## tetragonal Sr2Pd3ZnGe4 (No. 115)
r2SCAN results
average partial charge on strontium by Bader partitioning: 1.40 e
average partial charge on palladium by Bader partitioning: -0.75 e
average partial charge on zinc by Bader partitioning: 0.13 e
average partial charge on germanium by Bader partitioning: -0.17 e

## CaFe2O4-type BaDy2S4
r2SCAN+rVV10 results
average partial charge on barium by Bader partitioning: 1.48 e
average partial charge on dysprosium by Bader partitioning: 1.97 e
average partial charge on sulfur by Bader partitioning: -1.36 e

## monoclinic EuSnI4 (No. 10)
r2SCAN+rVV10 results
average partial charge on europium by Bader partitioning: 1.46 e
average partial charge on tin by Bader partitioning: 0.97 e
average partial charge on iodine by Bader partitioning: -0.61 e

## tetragonal Y3RuCu2 (No. 123)
r2SCAN results
average partial charge on yttrium by Bader partitioning: 1.51 e
average partial charge on ruthenium by Bader partitioning: -1.80 e
average partial charge on copper by Bader partitioning: -1.37 e

## orthorhombic K8P2Po (No. 71)
r2SCAN+rVV10 results
average partial charge on potassium by Bader partitioning: 0.71 e
average partial charge on phosphorus by Bader partitioning: -2.08 e
average partial charge on polonium by Bader partitioning: -1.53 e

## rhombohedral La2(CN2)3 (No. 167)
r2SCAN results
average partial charge on lanthanum by Bader partitioning: 2.19 e
average partial charge on carbon by Bader partitioning: 1.78 e
average partial charge on nitrogen by Bader partitioning: -1.62 e

## orthorhombic Cs2NaScSb2 (No. 72)
r2SCAN+rVV10 results
average partial charge on cesium by Bader partitioning: 0.69 e
average partial charge on sodium by Bader partitioning: 0.79 e
average partial charge on scandium by Bader partitioning: 1.56 e
average partial charge on antimony by Bader partitioning: -1.87 e

## La3BiO4Se3 (Amm2)
r2SCAN results
average partial charge on lanthanum by Bader partitioning: 2.06 e
average partial charge on bismuth by Bader partitioning: 1.81 e
average partial charge on oxygen by Bader partitioning: -1.33 e
average partial charge on selenium by Bader partitioning: -0.88 e

## trigonal AgPtIO6 (No. 163)
r2SCAN results
average partial charge on silver by Bader partitioning: 0.87 e
average partial charge on platinum by Bader partitioning: 1.65 e
average partial charge on iodine by Bader partitioning: 3.36 e
average partial charge on oxygen by Bader partitioning: -0.98 e

## tetragonal La2Rh5SnB2 (No. 127)
r2SCAN results
average partial charge on lanthanum by Bader partitioning: 1.44 e
average partial charge on rhodium by Bader partitioning: -0.54 e
average partial charge on tin by Bader partitioning: 0.20 e
average partial charge on boron by Bader partitioning: -0.20 e

## monoclinic SrGeS3 (No. 12)
r2SCAN+rVV10 results
average partial charge on strontium by Bader partitioning: 1.59 e
average partial charge on germanium by Bader partitioning: 1.44 e
average partial charge on sulfur by Bader partitioning: -1.01 e

## tetragonal YVMnGe2 (No. 119)
r2SCAN results
average partial charge on yttrium by Bader partitioning: 1.68 e
average partial charge on vanadium by Bader partitioning: 0.78 e
average partial charge on manganese by Bader partitioning: 0.24 e
average partial charge on germanium by Bader partitioning: -1.35 e

## Na2Yb(CO3)2F (C2/c)
r2SCAN results
average partial charge on sodium by Bader partitioning: 0.90 e
average partial charge on ytterbium by Bader partitioning: 2.24 e
average partial charge on carbon by Bader partitioning: 2.35 e
average partial charge on oxygen by Bader partitioning: -1.32 e
average partial charge on fluorine by Bader partitioning: -0.81 e

## orthorhombic Y2HfS5 (No. 62)
r2SCAN results
average partial charge on yttrium by Bader partitioning: 2.03 e
average partial charge on hafnium by Bader partitioning: 2.25 e
average partial charge on sulfur by Bader partitioning: -1.26 e

## Y4C2BiSb (P-6m2)
r2SCAN results
average partial charge on yttrium by Bader partitioning: 1.73 e
average partial charge on carbon by Bader partitioning: -2.32 e
average partial charge on bismuth by Bader partitioning: -1.06 e
average partial charge on antimony by Bader partitioning: -1.21 e

## orthorhombic Mg2VRh3 (No. 65)
r2SCAN results
average partial charge on magnesium by Bader partitioning: 1.59 e
average partial charge on vanadium by Bader partitioning: 1.24 e
average partial charge on rhodium by Bader partitioning: -1.47 e